First-principles data

CuAlF6(11-20) (R-3), slab thickness = 7.3 Å / r²SCAN / avg. NN distance r_NN: 1.767 Å / film thickness (nucleus to nucleus): 7.855 Å / minimum interatomic distance: 1.657 Å
YPdZnGe2 (I-4m2) / HSEsol / electronic DOS in a window of about ±0.4 eV centered on the Fermi energy: 0.178 states/eV per atom